Simulation summary

At the r²SCAN level, an In atom (neighbours O at 2.10, 2.20, 2.21 and 2.22 Å; nearest metal Ga at 3.07 Å; 3.54 Å from the defect) with the most spin in its sphere at interstitial H (charge 0; as a hydroxyl; nearest metals Ga at 2.4 Å, Zn at 2.6 Å, In at 2.7 Å, Ga at 3.2 Å and Zn at 3.2 Å) in InGaZnO4 in a low-density amorphous state at 4.75 g/cm³ (remark: a learned potential made the glass; it may ionize in a larger cell) shows a net s spin on the atom (in its PAW sphere) of 0.187 electrons, a net p spin on the atom (in its PAW sphere) of 0.089 electrons and a net d spin on the atom (in its PAW sphere) of -0.003 electrons.